Calculated properties

Within DFT-r2SCAN, TiMo2 (space group I4/mmm) is found to have an average DOS within approximately ±0.2 eV of the Fermi level of 0.759 states/eV per atom, an average Fermi velocity of 4.860 10⁵ m/s, a shear modulus (VRH average) of 89.76 GPa, a Young's modulus E in the Hill approximation of 234.6 GPa, a C11 of 405.6 GPa and a C12 of 97.73 GPa.

Within DFT-PBEsol, β-MoB₂ (space group R-3m) is found to have an average DOS within approximately ±0.2 eV of the Fermi level of 0.307 states/eV per atom, a direction-averaged Drude plasma frequency of 6.234 eV, an unscreened plasma energy in the basal plane of 5.521 eV, a bare c-axis plasma frequency ωp,c of 7.460 eV, a ρ0λ averaged over transport directions of 8.720 10⁻¹⁶ Ω m² and a ρλ perpendicular to the c-axis of 10.30 10⁻¹⁶ Ω m².

Within DFT-r2SCAN, NbVC (space group P3m1) is found to have an average DOS within approximately ±0.2 eV of the Fermi level of 0.407 states/eV per atom, an average Fermi velocity of 2.624 10⁵ m/s, a direction-averaged Drude plasma frequency of 2.765 eV, an unscreened plasma energy in the basal plane of 2.675 eV, a bare c-axis plasma frequency ωp,c of 2.937 eV and a ρ0λ averaged over transport directions of 24.52 10⁻¹⁶ Ω m².

γ-TiCu (space group P4/nmm) (at 4.5 GPa) was studied in DFT (LDA), where its average DOS within approximately ±0.2 eV of the Fermi level equals 0.583 states/eV per atom and its average Fermi velocity equals 3.948 10⁵ m/s.

Within DFT-r2SCAN, hcp Cd (space group P6₃/mmc) (at 2 GPa) is found to have an average DOS within approximately ±0.2 eV of the Fermi level of 0.200 states/eV per atom and an average Fermi velocity of 15.14 10⁵ m/s.

Within PW91, Zr2AlN (space group P63/mmc) is found to have an average DOS within approximately ±0.2 eV of the Fermi level of 0.378 states/eV per atom.

Within DFT-PBE, C15 LaRh₂ (fixed LaPt₂ cell) (remark: doubtful) is found to have an average DOS within approximately ±0.2 eV of the Fermi level of 0.602 states/eV per atom.

BaPd2P2 (space group I4/mmm) was studied in DFT-PBEsol, where its average DOS within approximately ±0.2 eV of the Fermi level equals 0.399 states/eV per atom, its shear modulus (VRH average) equals 51.51 GPa, its Young's modulus E in the Hill approximation equals 133.5 GPa, its C11 equals 165.8 GPa, its C12 equals 80.01 GPa and its C13 equals 79.87 GPa.

Within WC, ScPd2Sn (space group Fm-3m) (on the lattice of YPd2Sn) is found to have an average DOS within approximately ±0.2 eV of the Fermi level of 0.523 states/eV per atom and an average Fermi velocity of 4.910 10⁵ m/s.

Within SCAN, WN (space group P6₃/mmc) (fixed NbN cell) is found to have an average DOS within approximately ±0.2 eV of the Fermi level of 0.695 states/eV per atom and an average Fermi velocity of 4.422 10⁵ m/s.

Ba (space group Im-3m) (at 3 GPa) was studied in DFT-PBE (remark: doubtful), where its average DOS within approximately ±0.2 eV of the Fermi level equals 1.124 states/eV per atom.

B2 LuAu (under biaxial strain of +3% in the (001) plane) was studied in PBE+D3(BJ), where its average DOS within approximately ±0.2 eV of the Fermi level equals 0.489 states/eV per atom, its average Fermi velocity equals 6.958 10⁵ m/s and its average in-plane stress (σxx + σyy)/2 (tensile > 0) equals 4.022 GPa.

Within PBE+SOC, CaF2-type PtGa₂ (+3.38% [110]/[001] shear strain) is found to have an average DOS within approximately ±0.2 eV of the Fermi level of 0.380 states/eV per atom and an average Fermi velocity of 9.984 10⁵ m/s.

Nb₃WAl₂C₂ (space group P3m1) was studied in DFT-PBE, where its average DOS within approximately ±0.2 eV of the Fermi level equals 0.381 states/eV per atom.

Within DFT-PBEsol, HfTi₂N₃ (space group I4/mmm) is found to have an average DOS within approximately ±0.2 eV of the Fermi level of 0.353 states/eV per atom, a shear modulus (VRH average) of 181.9 GPa, a Young's modulus E in the Hill approximation of 449.0 GPa, a C11 of 536.4 GPa, a C12 of 219.5 GPa and a C13 of 114.2 GPa.

C15 ZrW₂ was studied in WC, where its average DOS within approximately ±0.2 eV of the Fermi level equals 0.443 states/eV per atom.